| Crystal | Symmetry | Theory | Direct optical absorption onset E_onset at 1 μm⁻¹ [eV] | Calculated blueshift of the absorption onset from the bandgap [eV] | Direct optical absorption onset E_onset at 10 μm⁻¹ [eV] | α_dir(589 nm) [per μm] | Ideal solar cell efficiency for a 0.5 μm thick absorber with direct absorption only [%] |
|---|---|---|---|---|---|---|---|
| PuSrLiO₅ | C2/c, No. 15 | r2SCAN shifted to the HSE06 gap | 3.37 | 0.22 | 3.56 | 0.00 | 1.9 |
| C5H2F4N2 | P21/c | r2SCAN+rVV10 shifted to the HSE06 gap | 4.93 | 0.00 | 4.94 | 0.00 | 0.0 |